First-principles data

r2SCAN+rVV10 gives N4 Na1 Ta3 (space group P-3m1, No. 164) a bulk modulus B of 215 GPa.
r2SCAN meta-GGA gives Hf2Bi (space group P4/nmm) a bulk modulus B of 46 GPa.
r2SCAN+rVV10 gives Bi1 Nb2 S4 (space group Pmc2_1, No. 26) a bulk modulus B of 62 GPa.
r2SCAN meta-GGA predicts that Hf5Ir2Cu3AlSn4 (space group Cmc21) has a bulk modulus B of 126 GPa.
r2SCAN meta-GGA predicts that Bi7 I1 La7 Na1 O32 (space group P2, No. 3) has a bulk modulus B of 107 GPa.
r2SCAN+rVV10 predicts that As4 K12 O17 (space group P1, No. 1) has a bulk modulus B of 34 GPa.
r2SCAN meta-GGA predicts that Co2 Fe1 Si3 (space group Cmmm, No. 65) has a bulk modulus B of 243 GPa.
r2SCAN meta-GGA gives KLiSi10O21 (space group P2/c) a bulk modulus B of 41 GPa.
r2SCAN meta-GGA gives ordered RuGe0.5Si0.5 (space group Fm-3m, No. 225) a bulk modulus B of 256 GPa.
r2SCAN+rVV10 gives Ag1 I1 In31 P31 (space group R3m, No. 160) a bulk modulus B of 68 GPa.
r2SCAN meta-GGA gives Mg1 O4 Se1 (space group Cmcm, No. 63) a bulk modulus B of 68 GPa.
DFT-LDA predicts that In3 La3 Pt2 Ru1 (space group P-62m, No. 189) has a bulk modulus B of 105 GPa.